DFT results

Crystal, System, Method, Remark, Result
amorphous In-Ga mixed oxide with a molar In-to-Ga ratio of 2:1, "O atom (neighbours Ga at 1.85 Å (which has 5 O), Ga at 2.05 Å (5 O), In at 2.18 Å (6 O), In at 2.29 Å (7 O)), defect-free, quenched sample 4, 1 eV broadening, energy scale calibrated to ZnO's measured peak", LAK with a full core hole on r2SCAN geometries, such values missed their lab check; a learned potential made the glass, "E_onset (O K-edge, σ = 0.25 Mb) 532.23 eV; O K-edge XAS centroid (528–548 eV) 538.49 eV; O K-edge XAS peak position (1st of 2 peaks) 533.9 eV; position of the 2nd of 2 oxygen K-edge absorption peaks 538.1 eV"
amorphous In-Ga oxide (In:Ga = 1:5), O atom (of those within 4 Å) whose 1s level changes most at an O vacancy (charge +2), r2SCAN with a full core hole, such values missed their lab check; a learned potential made the glass; some sites aren't minima in HSE06; most sites include a lasting rearrangement of the glass, "O K-edge absorption onset averaged over the 4 sites bonded to 2 In and 2 Ga (0.25 Mb threshold, 1 eV broadening, calibrated to the measured ZnO peak) 532.54 eV; O K-edge absorption onset averaged over the 6 sites bonded to 1 In and 2 Ga (0.25 Mb threshold, 1 eV broadening, calibrated to the measured ZnO peak) 532.37 eV; centre of gravity of the oxygen K-edge absorption spectrum over 528–548 eV, with 1 eV broadening and calibration to the measured peak of ZnO, averaged across 38 sites 538.61 eV; center of gravity of the O K-edge absorption spectrum between 528 and 548 eV (broadened by 1 eV, calibrated against the measured peak of ZnO, lowest of 38 sites) 538.06 eV; O K-edge absorption centroid (528–548 eV, 1 eV broadening, calibrated to the measured ZnO peak, maximum over 38 sites) 539.23 eV; 1σ of the O K-edge XANES centroid (N = 38 sites) 0.25 eV"
amorphous In-Ga-Zn oxide (In:Ga:Zn = 4:1:1), O atom (of those within 4 Å) whose 1s level changes most at an O vacancy (charge +2), r2SCAN with a full core hole, such values missed their lab check; a learned potential made the glass; some sites include a lasting rearrangement of the glass, "mean O K-edge NEXAFS onset of the 5 sites having 3 In as bonded neighbours (threshold of 0.25 Mb, spectra broadened by 1 eV and calibrated to the experimental peak of ZnO) 531.01 eV; mean O K-edge NEXAFS onset of the 6 sites having 4 In as bonded neighbours (threshold of 0.25 Mb, spectra broadened by 1 eV and calibrated to the experimental peak of ZnO) 531.33 eV; O K-edge onset for O bonded to 1 In + 1 Ga + 1 Zn (σ = 0.25 Mb, 1 eV broadening, calibrated to expt. ZnO peak, avg. of 4 sites) 531.56 eV; centre of gravity of the oxygen K-edge absorption spectrum over 528–548 eV, with 1 eV broadening and calibration to the measured peak of ZnO, averaged across 31 sites 538.32 eV; center of gravity of the O K-edge absorption spectrum between 528 and 548 eV (broadened by 1 eV, calibrated against the measured peak of ZnO, lowest of 31 sites) 537.85 eV; O K-edge absorption centroid (528–548 eV, 1 eV broadening, calibrated to the measured ZnO peak, maximum over 31 sites) 538.95 eV"
amorphous In-Zn mixed oxide with a molar In-to-Zn ratio of 1:5, "O atom (neighbours Zn at 1.95 Å (which has 4 O), Zn at 1.96 Å (4 O), Zn at 1.96 Å (4 O), Zn at 1.99 Å (4 O)), defect-free, quenched sample 1, rearranged to a lower form, 1 eV broadening, energy scale calibrated to ZnO's measured peak", r2SCAN with a full core hole, such values missed their lab check; a learned potential made the glass, "E_onset (O K-edge, σ = 0.25 Mb) 532.57 eV; O K-edge XAS centroid (528–548 eV) 538.52 eV; O K-edge XAS peak position (1st of 2 peaks) 535.4 eV; position of the 2nd of 2 oxygen K-edge absorption peaks 543.8 eV"
amorphous Ga-Zn mixed oxide with a molar Ga-to-Zn ratio of 2:1, "O atom (neighbours Ga at 1.79 Å (which has 4 O), Zn at 1.89 Å (4 O), Zn at 1.98 Å (4 O)), defect-free, quenched sample 7, 1 eV broadening, energy scale calibrated to ZnO's measured peak", LAK with a full core hole on r2SCAN geometries, such values missed their lab check; a learned potential made the glass, "E_onset (O K-edge, σ = 0.25 Mb) 532.16 eV; O K-edge XAS centroid (528–548 eV) 538.66 eV; O K-edge XAS peak position (1st of 3 peaks) 534.1 eV; position of the 2nd of 3 oxygen K-edge absorption peaks 536.0 eV; O K-edge photoabsorption peak location (no. 3 of 3) 546.5 eV"
amorphous In-Zn mixed oxide with a molar In-to-Zn ratio of 1:2, "O atom (neighbours Zn at 1.92 Å (which has 4 O), Zn at 1.95 Å (4 O), In at 2.09 Å (6 O); 3.96 Å from the defect) at an O vacancy (charge 0; the missing O was bonded to 2 In and 2 Zn; nearest metals In at 1.5 Å, Zn at 1.9 Å, In at 2.6 Å, Zn at 3.0 Å and Zn at 3.0 Å), 1 eV broadening, energy scale calibrated to ZnO's measured peak", LAK with a full core hole on r2SCAN geometries, such values missed their lab check; a learned potential made the glass, "E_onset (O K-edge, σ = 0.25 Mb) 531.21 eV; O K-edge XAS centroid (528–548 eV) 538.57 eV; O K-edge XAS peak position (1st of 3 peaks) 532.8 eV; position of the 2nd of 3 oxygen K-edge absorption peaks 537.5 eV; O K-edge photoabsorption peak location (no. 3 of 3) 543.8 eV"
amorphous Ga-Zn mixed oxide with a molar Ga-to-Zn ratio of 5:1, "O atom (neighbours Ga at 1.86 Å (which has 4 O), Ga at 1.86 Å (4 O), Ga at 1.97 Å (4 O); 2.4 Å from the defect) at an O vacancy (charge 0; the missing O was bonded to 3 Ga; nearest metals Ga at 1.4 Å, Ga at 1.6 Å, Ga at 2.0 Å, Ga at 2.8 Å and Zn at 3.1 Å), 1 eV broadening, energy scale calibrated to ZnO's measured peak", r2SCAN with half a core hole, such values missed their lab check; a learned potential made the glass, "E_onset (O K-edge, σ = 0.25 Mb) 532.54 eV; O K-edge XAS centroid (528–548 eV) 539.03 eV; O K-edge XAS peak position (1st of 3 peaks) 534.5 eV; position of the 2nd of 3 oxygen K-edge absorption peaks 537.0 eV; O K-edge photoabsorption peak location (no. 3 of 3) 542.8 eV"
InGaZnO₄ quenched into the amorphous state at 3 K ps⁻¹, "O atom (neighbours Ga at 2.11 Å (which has 5 O), In at 2.16 Å (5 O), In at 2.18 Å (5 O), In at 2.20 Å (6 O); 3.09 Å from the defect) at an O vacancy (charge +2; the missing O was bonded to 1 Ga and 2 Zn; nearest metals Zn at 2.1 Å, Ga at 2.1 Å, Zn at 2.9 Å, In at 2.9 Å and Ga at 3.1 Å), 1 eV broadening, energy scale calibrated to ZnO's measured peak", r2SCAN with a full core hole, such values missed their lab check; a learned potential made the glass; includes a lasting rearrangement of the glass, "E_onset (O K-edge, σ = 0.25 Mb) 531.61 eV; O K-edge XAS centroid (528–548 eV) 538.47 eV; O K-edge XAS peak position (1st of 3 peaks) 533.3 eV; position of the 2nd of 3 oxygen K-edge absorption peaks 539.4 eV; O K-edge photoabsorption peak location (no. 3 of 3) 547.1 eV"
amorphous Ga-Zn oxide (Ga:Zn = 1:1), "O atom (neighbours Ga at 1.85 Å (which has 4 O), Ga at 1.85 Å (4 O), Zn at 2.21 Å (4 O), Zn at 2.36 Å (5 O)), defect-free, quenched sample 4, 1 eV broadening, energy scale calibrated to ZnO's measured peak", r2SCAN with half a core hole, such values missed their lab check; a learned potential made the glass, "E_onset (O K-edge, σ = 0.25 Mb) 532.38 eV; O K-edge XAS centroid (528–548 eV) 539.10 eV; O K-edge XAS peak position (1st of 4 peaks) 535.2 eV; position of the 2nd of 4 oxygen K-edge absorption peaks 538.5 eV; O K-edge photoabsorption peak location (no. 3 of 4) 540.6 eV; energy position of peak 4 of 4 in the O K-edge X-ray absorption near-edge structure 544.4 eV"
amorphous InGaZnO_x (In/Ga/Zn molar ratio 2/1/2), "O atom (neighbours Ga at 1.83 Å (which has 4 O), Zn at 1.98 Å (4 O), In at 2.25 Å (5 O)), defect-free, quenched sample 7, 1 eV broadening, energy scale calibrated to ZnO's measured peak", r2SCAN with half a core hole, such values missed their lab check; a learned potential made the glass, "E_onset (O K-edge, σ = 0.25 Mb) 531.54 eV; O K-edge XAS centroid (528–548 eV) 538.30 eV; O K-edge XAS peak position (1st of 3 peaks) 533.5 eV; position of the 2nd of 3 oxygen K-edge absorption peaks 536.6 eV; O K-edge photoabsorption peak location (no. 3 of 3) 540.7 eV"
amorphous In-Zn mixed oxide with a molar In-to-Zn ratio of 5:1, "O atom (of a hydroxyl; neighbours In at 2.17 Å (which has 6 O), In at 2.25 Å (6 O), In at 2.25 Å (5 O); H at 0.987 Å; 0.99 Å from the defect) at interstitial H (charge +1; as a hydroxyl; nearest metals In at 2.6 Å, In at 2.7 Å, In at 2.7 Å, In at 2.8 Å and In at 2.8 Å), 1 eV broadening, energy scale calibrated to ZnO's measured peak", r2SCAN with a full core hole, such values missed their lab check; a learned potential made the glass, "E_onset (O K-edge, σ = 0.25 Mb) 533.73 eV; O K-edge XAS centroid (528–548 eV) 539.23 eV; O K-edge XAS peak position (1st of 2 peaks) 537.2 eV; position of the 2nd of 2 oxygen K-edge absorption peaks 538.7 eV"
amorphous InGaZnO_x (In/Ga/Zn molar ratio 1/4/1), "O atom (neighbours Ga at 1.91 Å (which has 4 O), Zn at 1.98 Å (4 O), In at 2.12 Å (6 O), In at 2.24 Å (5 O)), defect-free, quenched sample 7, 1 eV broadening, energy scale calibrated to ZnO's measured peak", r2SCAN with a full core hole, such values missed their lab check; a learned potential made the glass, "E_onset (O K-edge, σ = 0.25 Mb) 532.71 eV; O K-edge XAS centroid (528–548 eV) 538.55 eV; O K-edge XAS peak position (1st of 2 peaks) 534.1 eV; position of the 2nd of 2 oxygen K-edge absorption peaks 538.2 eV"
amorphous In-Ga-Zn oxide (In:Ga:Zn = 1:2:1), "O atom (neighbours Ga at 1.84 Å (which has 4 O), Zn at 1.91 Å (4 O), In at 2.15 Å (5 O)), defect-free, quenched sample 6, 1 eV broadening, energy scale calibrated to ZnO's measured peak", r2SCAN with half a core hole, such values missed their lab check; a learned potential made the glass, "E_onset (O K-edge, σ = 0.25 Mb) 531.86 eV; O K-edge XAS centroid (528–548 eV) 538.66 eV; O K-edge XAS peak position (1st of 3 peaks) 538.2 eV; position of the 2nd of 3 oxygen K-edge absorption peaks 541.8 eV; O K-edge photoabsorption peak location (no. 3 of 3) 544.9 eV"
amorphous InGaZnO_x (In/Ga/Zn molar ratio 1/3/2), "O atom (of a hydroxyl; neighbours Ga at 1.87 Å (which has 4 O), In at 2.20 Å (5 O); H at 0.975 Å; 0.97 Å from the defect) at interstitial H (charge +1; as a hydroxyl; nearest metals Ga at 2.4 Å, In at 2.6 Å, Ga at 2.7 Å, Zn at 2.9 Å and Ga at 3.2 Å), 1 eV broadening, energy scale calibrated to ZnO's measured peak", r2SCAN with half a core hole, such values missed their lab check; a learned potential made the glass, "E_onset (O K-edge, σ = 0.25 Mb) 533.92 eV; O K-edge XAS centroid (528–548 eV) 540.20 eV; O K-edge XAS peak position (1st of 3 peaks) 537.8 eV; position of the 2nd of 3 oxygen K-edge absorption peaks 539.7 eV; O K-edge photoabsorption peak location (no. 3 of 3) 546.0 eV"
amorphous InGaZnO_x (In/Ga/Zn molar ratio 3/1/1), "O atom (of a hydroxyl; neighbours Ga at 1.88 Å (which has 4 O), Zn at 2.15 Å (5 O), In at 2.32 Å (6 O); H at 1.023 Å; 1.02 Å from the defect) at interstitial H (charge +1; as a hydroxyl; nearest metals In at 2.5 Å, Ga at 2.6 Å, Zn at 2.6 Å, In at 2.6 Å and In at 2.7 Å), 1 eV broadening, energy scale calibrated to ZnO's measured peak", r2SCAN with half a core hole, such values missed their lab check; a learned potential made the glass, "E_onset (O K-edge, σ = 0.25 Mb) 533.88 eV; O K-edge XAS centroid (528–548 eV) 540.58 eV; O K-edge XAS peak position (1st of 3 peaks) 536.9 eV; position of the 2nd of 3 oxygen K-edge absorption peaks 539.4 eV; O K-edge photoabsorption peak location (no. 3 of 3) 543.0 eV"
amorphous In-Zn mixed oxide with a molar In-to-Zn ratio of 2:1, "O atom (neighbours In at 2.10 Å (which has 3 O), In at 2.10 Å (5 O), In at 2.24 Å (6 O); 2.3 Å from the defect) at an O vacancy (charge 0; the missing O was bonded to 4 In; nearest metals In at 1.4 Å, In at 2.0 Å, In at 2.4 Å, In at 2.8 Å and Zn at 3.7 Å), 1 eV broadening, energy scale calibrated to ZnO's measured peak", r2SCAN with half a core hole, such values missed their lab check; a learned potential made the glass, "E_onset (O K-edge, σ = 0.25 Mb) 530.56 eV; O K-edge XAS centroid (528–548 eV) 538.16 eV; O K-edge XAS peak position (1st of 4 peaks) 533.7 eV; position of the 2nd of 4 oxygen K-edge absorption peaks 537.8 eV; O K-edge photoabsorption peak location (no. 3 of 4) 544.7 eV; energy position of peak 4 of 4 in the O K-edge X-ray absorption near-edge structure 547.2 eV"
amorphous InGaZnO_x (In/Ga/Zn molar ratio 1/1/2), "O atom (of a hydroxyl; neighbours Zn at 1.94 Å (which has 4 O), Zn at 2.14 Å (5 O), Zn at 2.16 Å (4 O); H at 0.967 Å; 0.97 Å from the defect) at interstitial H (charge +1; as a hydroxyl; nearest metals Zn at 2.5 Å, Zn at 2.6 Å, Zn at 2.6 Å, Zn at 2.9 Å and Zn at 3.0 Å), 1 eV broadening, energy scale calibrated to ZnO's measured peak", r2SCAN with half a core hole, such values missed their lab check; a learned potential made the glass; includes a lasting rearrangement of the glass, "E_onset (O K-edge, σ = 0.25 Mb) 533.87 eV; O K-edge XAS centroid (528–548 eV) 540.13 eV; O K-edge XAS peak position (1st of 3 peaks) 537.3 eV; position of the 2nd of 3 oxygen K-edge absorption peaks 543.4 eV; O K-edge photoabsorption peak location (no. 3 of 3) 545.7 eV"
amorphous InGaZnO_x (In/Ga/Zn molar ratio 1/3/6), "O atom (neighbours Ga at 1.83 Å (which has 4 O), Ga at 1.83 Å (4 O), Zn at 1.95 Å (4 O)), defect-free, quenched sample 5, 1 eV broadening, energy scale calibrated to ZnO's measured peak", LAK with a full core hole on r2SCAN geometries, such values missed their lab check; a learned potential made the glass, "E_onset (O K-edge, σ = 0.25 Mb) 532.66 eV; O K-edge XAS centroid (528–548 eV) 538.88 eV; O K-edge XAS peak position (1st of 2 peaks) 537.1 eV; position of the 2nd of 2 oxygen K-edge absorption peaks 544.9 eV"
amorphous Ga2O3, "O atom (neighbours Ga at 1.82 Å (which has 4 O), Ga at 1.91 Å (4 O), Ga at 2.00 Å (5 O)), defect-free, quenched sample 5, 1 eV broadening, energy scale calibrated to ZnO's measured peak", r2SCAN with a full core hole, such values missed their lab check; a learned potential made the glass, "E_onset (O K-edge, σ = 0.25 Mb) 532.37 eV; O K-edge XAS centroid (528–548 eV) 538.92 eV; O K-edge XAS peak position (1st of 3 peaks) 534.0 eV; position of the 2nd of 3 oxygen K-edge absorption peaks 537.9 eV; O K-edge photoabsorption peak location (no. 3 of 3) 542.4 eV"